Relaxed structures from a DFT study of these cases:
- an O vacancy with added F near the interface of amorphous HfO2 on amorphous Al2O3
- an O vacancy near the interface of amorphous HfO2 on amorphous Al2O3

They can include metastable forms and reference structures, such as a clean host or a free molecule. Learned potentials proposed many of the starting structures, and made any amorphous part.

A periodic cell (Al52FHf40O157, charge -1), relaxed in HSE06:
250
Lattice="11 0 0 0 11 0 0 0 23.3476" pbc="T T T"
Al 7.766 5.738 -0.001
Al 3.306 7.185 0.02
O 0.755 4.537 0.154
Hf 0.03 6.569 0.265
Hf 1.182 9.533 0.339
Hf 4.7 2.305 0.439
O 2.396 0.196 0.511
O 9.673 3.074 0.506
O 3.759 5.477 0.521
O 7.111 7.269 0.615
Hf 8.161 1.841 0.798
Hf 4.499 10.02 0.98
Hf 8.037 8.959 1.099
O 1.73 7.634 1.151
O 10.01 8.214 1.16
O 4.409 7.841 1.339
O 8.584 10.986 1.461
O 7.448 4.978 1.591
O 1.001 1.968 1.683
O 6.295 9.849 1.806
Hf 5.33 5.836 1.883
O 4.371 1.137 1.984
O 5.04 3.764 1.958
O 10.155 5.625 2.009
Hf 0.057 3.784 2.169
O 0.811 9.899 2.323
O 6.997 1.747 2.541
O 3.364 9.934 2.617
Hf 2.341 0.75 2.765
O 1.604 4.438 3.085
Hf 2.851 7.989 3.061
Hf 10.601 8.412 3.16
O 8.411 9.043 3.178
Hf 8.406 5.247 3.336
O 3.849 6.264 3.303
Hf 7.364 10.919 3.401
O 9.531 3.464 3.531
O 6.593 6.456 3.503
Hf 5.301 2.647 3.661
O 1.107 7.252 3.691
O 3.483 1.858 4.124
O 9.377 6.956 4.186
O 7.098 3.936 4.349
O 8.99 0.583 4.441
O 1.278 0.843 4.465
O 4.528 4.241 4.64
Hf 2.615 5.123 4.645
O 6.338 9.719 4.711
Hf 7.444 7.919 4.772
O 3.208 8.537 4.919
O 6.474 1.503 5.048
O 10.711 9.175 4.995
Hf 8.406 2.496 5.105
Hf 10.763 0.12 5.509
O 1.902 3.486 5.584
Hf 5.692 5.529 5.753
O 7.71 6.026 5.813
O 5.738 7.564 5.879
O 4.201 0.249 6.009
O 1.284 6.025 6.04
Hf 4.626 9.261 6.007
Hf 2.653 1.614 6.125
O 10.016 5.003 6.086
Hf 10.501 7.137 6.057
O 10.259 2.052 6.239
O 8.547 8.568 6.284
O 3.765 5.923 6.44
O 1.416 0.014 6.841
O 8.048 3.151 6.949
O 4.409 2.786 7.037
Hf 0.596 4.075 7.024
Hf 5.671 1.185 7.137
O 7.731 0.784 7.294
O 0.882 8.204 7.298
O 9.913 10.561 7.409
Hf 8.424 5.062 7.51
O 6.238 4.967 7.615
Hf 2.487 6.958 7.643
Hf 7.936 9.807 7.672
O 5.862 10.097 7.673
O 1.651 2.428 7.82
O 9.684 6.8 7.846
O 3.625 8.708 7.792
Hf 9.345 1.698 8.161
O 10.065 3.755 8.429
O 1.51 5.296 8.392
Hf 0.624 9.934 8.367
O 3.807 0.704 8.557
Hf 4.956 3.893 8.79
O 6.014 2.139 8.975
O 0.054 0.888 9.345
O 8.052 8.686 9.264
O 4.14 5.76 9.416
Hf 4.248 9.918 9.362
Hf 2.236 1.627 9.589
O 8.39 5.441 9.559
F 5.55 8.158 9.584
O 3.186 3.452 9.744
Hf 9.444 7.239 9.838
O 2.119 10.295 9.767
O 2.26 7.277 9.918
O 10.988 8.662 9.917
O 8.752 2.258 9.998
Hf 2.17 5.185 10.275
O 5.97 10.64 10.38
O 0.788 3.749 10.547
Hf 9.615 4.018 10.545
O 5.757 3.816 10.791
Hf 5.92 1.651 10.947
Hf 4.478 7.05 10.922
O 10.58 5.993 11.008
Hf 7.669 9.73 11.025
Hf 10.077 0.767 11.203
O 3.947 1.334 11.184
O 3.706 8.907 11.198
Hf 1.52 8.902 11.345
O 1.395 1.43 11.528
O 8.553 7.897 11.552
O 8.018 0.582 11.865
O 3.202 5.917 12.033
O 6.198 6.493 11.95
O 10.185 2.637 12.084
O 8.291 4.433 12.087
Al 6.556 4.697 12.067
O 10.947 10.129 12.11
Al 0.893 3.096 12.201
Al 2.845 1.199 12.631
Al 10.772 6.238 12.757
O 1.133 7.431 12.818
O 6.407 2.232 12.85
Al 7.536 7.381 12.943
O 7.018 9.168 12.975
O 0.658 4.722 13.092
O 2.137 10.448 13.168
O 2.286 2.879 13.327
Al 8.089 1.439 13.442
O 9.117 6.331 13.583
Al 2.736 6.617 13.643
O 4.25 0.649 13.679
O 9.754 0.718 13.748
O 6.607 4.677 13.873
Al 0.317 10.709 13.853
Al 8.393 4.602 13.986
O 3.539 8.206 13.982
Al 3.568 10.026 14.247
Al 5.585 1.581 14.266
O 8.662 2.879 14.355
O 4.377 5.903 14.485
O 6.993 0.53 14.607
Al 1.528 4.069 14.645
Al 6.864 9.748 14.637
O 6.772 7.348 14.709
O 0.858 1.22 14.866
Al 10.231 2.132 14.929
Al 4.911 7.572 15.006
Al 5.401 4.657 15.133
O 1.942 5.83 15.068
O 10.84 9.663 15.209
O 5.19 9.515 15.251
O 5.203 2.866 15.427
O 10.853 3.824 15.365
O 8.231 9.207 15.637
O 8.427 5.239 15.818
O 3.049 10.796 15.771
Al 8.214 7.332 15.881
Al 2.192 1.349 16.012
O 2.403 3.195 15.971
O 9.985 7.103 16.211
Al 9.338 10.449 16.336
O 9.673 1.245 16.356
Al 10.242 5.197 16.436
Al 0.055 8.48 16.495
O 4.336 7.391 16.671
Al 2.241 6.259 16.8
O 5.857 4.928 16.888
Al 4.344 10.32 16.983
O 1.623 7.933 17.144
Al 5.504 2.435 17.171
O 5.271 0.764 17.291
Al 7.634 4.694 17.342
O 7.246 2.879 17.384
O 0.709 5.524 17.365
O 7.37 7.192 17.484
O 8.021 0.009 17.61
Al 8.518 1.684 17.572
O 10.357 9.725 17.626
O 2.467 1.558 17.728
Al 2.529 3.395 17.762
Al 5.632 7.654 17.804
O 9.586 4.395 17.946
O 3.184 5.192 17.866
O 5.543 9.376 18.009
O 2.965 10.083 18.197
O 4.393 3.195 18.408
Al 4.887 5.017 18.439
Al 2.114 8.673 18.679
Al 6.89 10.272 18.692
O 1.169 3.561 18.945
Al 0.152 5.062 19.037
O 9.143 2.071 19.142
O 7.624 5.155 19.079
Al 2.683 0.527 19.234
O 5.313 6.614 19.163
Al 10.692 10.395 19.233
Al 8.016 6.995 19.269
O 9.733 6.894 19.519
O 7.663 8.886 19.5
O 0.858 0.649 19.557
Al 8.82 3.859 19.588
O 0.674 9.002 19.669
O 3.05 7.945 19.948
O 1.121 6.272 19.964
O 6.701 0.453 20.079
Al 1.004 2.325 20.197
O 2.756 2.016 20.265
O 5.345 4.469 20.253
Al 3.973 3.243 20.378
O 9.447 10.796 20.39
Al 8.263 1.298 20.524
Al 0.01 7.572 20.464
O 3.774 10.671 20.53
O 10.268 4.24 20.553
O 7.827 3.058 20.845
Al 2.691 6.337 20.788
Al 5.725 6.118 20.97
O 7.257 7.015 20.983
O 2.983 4.559 21.121
Al 3.976 8.917 21.14
Al 5.279 0.333 21.243
Al 7.245 8.746 21.205
O 5.066 2.273 21.404
O 5.661 9.405 21.512
Al 6.383 3.514 21.632
O 4.324 6.992 21.709
O 0.496 2.439 21.911
Al 9.522 10.642 22.138
O 0.056 8.098 22.173
O 8.462 1.029 22.296
Al 10.379 3.891 22.365
O 6.407 5.123 22.383
O 1.939 6.374 22.428
O 8.368 9.33 22.441
O 9.433 5.548 22.731
O 3.126 8.994 22.78
Al 2.508 4.597 22.899
O 0.055 10.964 22.881
O 5.159 0.415 23.019
O 2.838 2.836 23.229
Al 1.359 1.6 23.292
O 6.619 2.749 23.281
